DFT results

When the aqueous conversion of [MoO3(C2H4NO2)(H2O)]⁻ (distorted octahedral, singlet, ligand bound by 1 amine N and 1 carboxyl O) to [MoO2(C2H4NO2)(OH)2]⁻ (octahedral, singlet, ligand bound by 1 amine N and 1 carboxyl O) (balanced by liquid water; ligand, in any protonation state: glycinate) is calculated with ωB97M-V/SMD//B3LYP-D4 with no outer waters (remark: not checked against measurements), the standard-state Gibbs free energy change (25 °C) is 5.8 kJ mol⁻¹.

We ran HSE06-D3(BJ)//r2SCAN+rVV10 on the reaction Mo(C6H6)2 → Mo(C6H6)* + C6H6 at a full inhibitor layer of acetic acid (bound by AcOH + OH* → C2H3O2* + H2O; 5.4 per nm²), less one molecule per cell, on non-crystalline Al2O3 with 7.2 surface OH groups per square nanometer (cell footprint 1.11 nm²) (remark: not checked against measurements; a structure isn't fully relaxed; one patch of a glass that a learned potential made; the reference layer relaxed to a lower form; the separated products may be too high; the slab has a lower form) and found that its reaction energy between isolated reactants and isolated products is 2.26 eV.

When thermal ALD of IrAl on Al/Ir-terminated IrAl(110) from Ir(CH2CHCH2)3, then Al(N(CH3)2)3, then H2 (doses: 10 Pa for 2 s then 100 Pa for 10 s then 100 Pa for 10 s, with 5 s purges) is calculated with a mean-field microkinetic model on RPBE//rev-vdW-DF2 (worse than guessing on published processes) (remark: this model missed its lab check; the model has no sink for the precursor's carbon, so any that stays limits growth; no growth of IrAl, with solid AlN favoured; that may be false, as this functional puts deposition too far uphill), the net growth per cycle (GPC) of Al at 200 °C is 0.00 atoms/nm², the net growth per cycle (GPC) of Ir at 200 °C is 0.00 atoms/nm², the net growth per cycle (GPC) of Al at 300 °C is 0.00 atoms/nm² and the net growth per cycle (GPC) of Ir at 300 °C is 0.00 atoms/nm².

We ran rev-vdW-DF2 on tricarbonyl(2,3-dimethylbutadiene)ruthenium adsorbed on bare RuO2(110) (molecularly adsorbed at 0.85 per nm²) (remark: the same calculation in r2SCAN+rVV10 missed its lab check) and found that its E_ads (negative for stable adsorption) is -2.01 eV.

We ran optB88-vdW//rev-vdW-DF2 on the (011) face of TiSi (titanium monosilicide) in Pnma (outer planes as cut: Ti2/Si2/Si2/Ti2 at depths of 0.0/0.8/1.4/2.2 Å, axes: 6.5 × 3.6 × 5.0 Å) (remark: not checked against measurements) and found that its work function φ is 3.8 eV.

We ran r2SCAN+rVV10 on polar Pca2₁ ZrO2 containing Gd on 6.25% of cation sites together with compensating O-site vacancies on 1.56% of O sites (ε = +2% (biaxial), (111) film, Zr30Gd2O63 SQS supercell, uniform P reversal, oxygen moving across the cation planes via a Pbcm structure) (remark: this method missed its lab check; real films switch at far lower fields) and found that its intrinsic coercive field from max. dE/dP along the path, forward switching is 15.4 MV/cm and its E_c (intrinsic, max. path slope, backward) is 15.2 MV/cm.

We ran r2SCAN+rVV10 on the etch step PF3(g) → F (on 1 Si) + PF2 (on 1 Si) (PF3 breaking its P-F bond) on bare Si(100), with buckled dimers (p(2×2)) (1.18 nm² cell) (remark: not checked against measurements; a higher saddle may lie on the way) and found that its E(TS) − E(adsorbed reactants) is 0.66 eV, its E(TS) − E(separated reactants) is -0.32 eV and its activation energy of the reverse reaction is 1.47 eV.

When gas-phase ligand exchange between MoOCl4 and Si2H6 to form MoH(O)Cl3 and SiH3SiH2Cl is calculated with ωB97M-V//ωB97X-D3(BJ), the Eckart κ(T) for the highest transition state at T = 100 °C is 1, the Eckart κ(T) for the highest transition state at T = 200 °C is 1, the Eckart κ(T) for the highest transition state at T = 300 °C is 1 and the Eckart κ(T) for the highest transition state at T = 400 °C is 1.

We ran HSE06 on self-trapped holes (peroxide, charge state +2) in amorphous In-Zn-O (In:Zn = 1:2) (on atoms within a few Å of an O site at the top of the valence band, originally bonded to Zn at 1.89 Å, Zn at 2.00 Å, In at 2.17 Å, In at 2.51 Å) (remark: a learned potential made the glass; not checked against measurements, and a related check on crystals missed; a single hole may be bound too weakly; one site in one model; includes a lasting rearrangement of the glass) and found that its (+/2+) charge transition level below the CBM is 1.10 eV and its (+/2+) charge transition level above the VBM is 0.91 eV.

We ran r2SCAN+rVV10 on one Ru atom on an ideal, vacancy-free GaSe ML membrane (freestanding) (at its most stable site) and found that its atom-to-midplane distance of the sheet is 0.00 Å, its Bader charge of Ru is -0.54 e, its Hirshfeld moment on Ru is 0.00 μB, its total spin moment M_tot is 0 μB, its shortest Ru-Ga distance is 2.48 Å and its shortest Ru-Se distance is 2.67 Å.

When an O atom (bonded to 3 Mo of the surface) of the adsorbed product of the step OH* → O* + H* (earlier: OH is adsorbed alone) on clean Mo(110) (adsorption density 0.89 nm⁻²) is calculated with PBEsol ΔSCF on r2SCAN+rVV10 geometries (remark: not checked against measurements; the product may have lower forms), the ΔE_B(O 1s) relative to O bound to 2 H in H2O(g), with the adsorbate-free work function φ added to the Fermi-referenced E_B is -4.62 eV.

When F interstitial defect in amorphous InGaZnO4, cooling rate = 270 K/ps (fluoride site in the -1 state, F–cation distances 1.98 Å (Ga) and 2.18 Å (In), E_F at the CB edge, ref. ½F2) is calculated with HISS (remark: a learned potential made the glass; not checked against measurements; one site in one model), the formation energy in charge state -1 is -4.03 eV.

We ran PBEsol on interstitial Sn in 3C-SiC in F-43m (in the lowest form on its migration path) (remark: a rival form or path lies close; not checked against measurements) and found that its min eig(P_ij), elastic dipole tensor, q = +4, E_F − E_VBM = 0 (positive for expansion) is 27.4 eV, its middle eigenvalue of the elastic dipole tensor, charge state +4, E_F at the valence band maximum (positive for lattice expansion) is 27.7 eV and its largest principal value of the elastic dipole tensor in charge state +4 with the Fermi level at the VBM (positive for lattice expansion) is 27.7 eV.

We ran PBEsol on r2SCAN geometries on the coherent twin interface on the (112) plane in Nb (niobium) in Im-3m (after in-plane translation away from the ideal configuration, under 2% in-plane biaxial compression) (remark: not checked against measurements) and found that its fault energy per unit area is 282 mJ/m².

When the reaction B-O + H2 → B-H + H-O of one molecule with one B-O bond in Si28B6P4O75 model of BPSG with three B and two P for every 14 Si (at one 1.35 Å bond picked for a low transition state, with the attacked B bonded to 3 O, and the leaving O to 1 B and 1 Si at an angle of 134° to the bond, in the product) is calculated with r2SCAN+rVV10 (remark: the glass is a bond-switching model; the attacked bond doesn't fully break), the B–O distance (attacked atom to leaving atom) is 1.56 Å, the B···H separation of the attacked centre and the guest molecule's attacking atom is 1.22 Å, the distance between the attacking H of the molecule and the transferred H is 2.20 Å and the O···H distance (leaving atom to transferred atom) is 1.09 Å.

When Sn_Ti in TiAl3 (titanium trialuminide) in I4/mmm is calculated with optB86b-vdW on r2SCAN geometries (remark: not checked against measurements), the defect formation energy of dissolved Sn, chemical potentials fixed by bulk Sn and bulk Ti is 3.09 eV.

We ran DD-PBE0 on HSE06 geometries on Zr on Si's site in beta-Si3N4 in P63/m (charge -1, spin 1/2, about Cs symmetry, nucleus: Zr with 5 N at 2.02 to 2.70 Å, part of the defect and with the most spin) (remark: hardly checked against measurements for such a metal; much of the isotropic part may be the PAW potential's error; the isotropic part is numerically unsure by about 3 MHz; the orbital term is left out, and may be large; the isotropic part lacks core polarization) and found that its isotropic component of the ⁹¹Zr hyperfine tensor is 49.1 MHz.

We ran PBEsol (partly with r2SCAN force constants) + T-matrix and Boltzmann transport on Cu_i in cubic boron phosphide (charge state +1, free-carrier scattering neglected, defect concentration 1 × 10²⁰ cm⁻³) (remark: the same calculation in r2SCAN missed its lab check on dopants that give free carriers) and found that its mode-averaged phonon-defect scattering rate at ν = 1.5 THz is 0.27 ns⁻¹, its mode-averaged phonon-defect scattering rate at ν = 2 THz is 1.2 ns⁻¹, its mode-averaged phonon-defect scattering rate at ν = 3 THz is 25 ns⁻¹, its mode-averaged phonon-defect scattering rate at ν = 4 THz is 530 ns⁻¹, its mode-averaged phonon-defect scattering rate at ν = 6 THz is 41 ns⁻¹ and its mode-averaged phonon-defect scattering rate at ν = 8 THz is 56 ns⁻¹.

We ran optB88-vdW//r2SCAN+rVV10 on the reaction O-H* + Ru(cymene)(chd) → O-Ru(cymene)(chd·H)* (Ru(cymene)(chd) = (1,3-cyclohexadiene)(p-cymene)ruthenium) at a full inhibitor layer of acetic acid (bound by AcOH + OH* → C2H3O2* + H2O; 3.4 per nm²) on amorphous SiO2 with 4.1 OH per nm² (1.45 nm² cell) (remark: not checked against measurements; a spectator ligand has slipped on or left its metal; one patch of a glass that a learned potential made; the slab has a lower form) and found that its reaction energy with the products still adsorbed, referenced to the separated reactants is 0.58 eV.

We ran ωB97M-V/C-PCM//B3LYP-D4 with no outer waters on the aqueous complexation reaction [Mn(NH3)5(H2O)]2+ + NH3 = [Mn(NH3)6]2+ + H2O (remark: the same calculation in ωB97M-V/SMD missed its lab check) and found that its log10 of the association constant at 25 °C is 0.6.

We ran r2SCAN molecular dynamics on a recoiling C atom in C in Fd-3m (bonded to 4 C, 184-atom cell at 0 K, kicked along [-1 0.19 0], 47° from pointing at a bonded neighbour, on a line that passes 0.7 Å from the C atom 3.5 Å ahead, one trajectory after a recoil of 35.7 eV) and found that its E_kin of the PKA at 2.41 fs is 29.27 eV, its E_kin of the PKA at 3.47 fs is 24.73 eV, its E_kin of the PKA at 5.24 fs is 19.16 eV, its E_kin of the PKA at 7.22 fs is 15.79 eV, its E_kin of the PKA at 11.22 fs is 6.42 eV and its E_kin of the PKA at 16.85 fs is 0.69 eV.

When the (Si_Zr–V_O) defect complex in monoclinic zirconia in P21/c (lowest formation energy configuration for each q) is calculated with HSE06 (remark: not checked against measurements), the relaxation volume ΔV_rel of the -1 charge state, Fermi energy at the valence band edge is 2.6 Å3 and the charge-state -1 relaxation volume, Fermi level pinned to the conduction band edge is 3.2 Å3.

When the reaction C2F3O2* → C2F3O* + O* at a full inhibitor layer of CF3COOH (bound by CF3COOH → C2O2F3* + ½ H2; 6.1 per nm²) on bare Cu(111) (1.48 nm² cell) is calculated with optB88-vdW//r2SCAN+rVV10 (remark: r2SCAN+rVV10 missed its lab check on layers' densities and losses; other bonds change too), the energy barrier to reaction is 2.33 eV.

We ran r2SCAN on an O atom (bonded to 2 In, 1 Ga and 1 Zn; 3.36 Å from the defect) at interstitial H (charge +1; as a hydroxyl; nearest metals Zn at 2.3 Å, Zn at 2.3 Å, Zn at 2.5 Å, In at 2.6 Å and In at 2.7 Å) in amorphous indium gallium zinc oxide with an atomic ratio of In:Ga:Zn = 3:1:2 (remark: such values missed their lab check; a learned potential made the glass) and found that its oxygen-17 quadrupolar coupling C_Q is -1.75 MHz and its EFG tensor asymmetry is 0.06.

When the surface reaction Ta(NH)Cl(a) → TaNCl(a) + H(a) on the N termination of ε-TaN(10-11) is calculated with harmonic transition-state theory on r2SCAN+rVV10//rev-vdW-DF2 (remark: the same calculation in rev-vdW-DF2 missed its lab check on barriers), the log₁₀ of the forward rate constant k_f (s⁻¹) at 200 °C is 5.3, the log₁₀ of the forward rate constant k_f (s⁻¹) at 300 °C is 6.6, the log₁₀ of the forward rate constant k_f (s⁻¹) at 400 °C is 7.6 and the log10 of the reverse reaction rate per site in s⁻¹ at unit coverages and 300 °C is -0.1.

We ran r2SCAN+rVV10 on oxygen vacancy near the a-HfO2/a-InGa3Zn2O8 interface (5.5 Å into the amorphous HfO2 from interface 2, total charge 0, reaction: the O vacancy + H2 → 2 H on its cations) (remark: one path at one site in one model; the H2 is bound to the site; may include a change elsewhere in the stack; more than one step, with one saddle converged; a lower spin state wasn't relaxed; not checked against measurements) and found that its activation energy of the reverse reaction is 2.29 eV.

We ran ωB97X-D3(BJ) on gaseous MoFCl2 (name: dichlorofluoromolybdenum) and found that its charge on the Mo atom from Hirshfeld population analysis (HPA) is 0.65 e, its charge on the F atom from Hirshfeld population analysis (HPA) is -0.25 e, its charge on each chlorine atom by Hirshfeld partitioning is -0.20 e, its Hirshfeld ρ_s(Mo) is 2.70, its Hirshfeld ρ_s(F) is 0.08 and its Hirshfeld spin population on each Cl atom is 0.11.

When the gas-phase reaction CH3N(CH3)CH2CH2NCH2 → HN(CH3)2 + CH2CHNCH2 is calculated with rev-vdW-DF2//PBE0-D3(BJ) (remark: the same calculation in ωB97M-V missed its lab check on main-group barriers), the one-step enthalpy of activation, 298 K is 191.2 kJ mol⁻¹.

When the reaction Si-CH3 + HBr → Si-Br + CH4 of one molecule with one Si-CH3 bond in hydrogenated a-SiCN containing 39 atom % H (Si36N22C28H54 supercell) (at one 1.88 Å Si–C linkage selected for a low-energy saddle point, target Si bonded to 1 N and 3 C, leaving C to 3 H and 1 Si, with Si–C–X angles of 106°, 112° and 116°) is calculated with transition-state theory on r2SCAN+rVV10 (remark: not checked against measurements; the glass is a bond-switching model; no tunnelling or back reaction), the log10 of the attempt frequency in s⁻¹ at 900 °C, including the zero-point energy factor is 12.4.

We ran HSE06 on r2SCAN geometries on a Zn atom (bonded to 4 O at 1.98 to 2.05 Å) in In-Zn-O in the amorphous phase (In:Zn at. ratio 2:1) (quenched sample no. 2, free of defects) (remark: such values missed their lab check; a learned potential made the glass) and found that its ⁶⁷Zn C_Q is -15.6 MHz.

We ran HSE06 on a vacancy of Ga in β-Ga2O3 in C2/m (charge +1, spin 1, on the Ga site with 4 O at a mean 1.84 Å, about C1 symmetry, nucleus: O with 1 O at 1.31 Å and 1 Ga at 1.99 Å, 5.6 Å from the atom with the most spin) (remark: a lower, rearranged state exists; the state is in doubt) and found that its PAW-sphere p spin population of the atom is 0.318 electrons.

When the gas-phase dissociation FeBr2(CO)2 → FeBr2(CO) + CO is calculated with B2GP-PLYP-D3(BJ)//ωB97X-D3(BJ) (remark: not checked against measurements), the bond dissociation energy at 0 K is 0.56 eV.